Yb2La2Te5 [Pnma] / r²SCAN+rVV10 (remark: the magnetic order is undecided) / magnetic moment: 0.0 μ_B/atom
VLuO3 [Pnma] / r²SCAN+U / energy of the lowest non-altermagnetic order relative to the lowest altermagnetic order: -6.1 meV per magnetic atom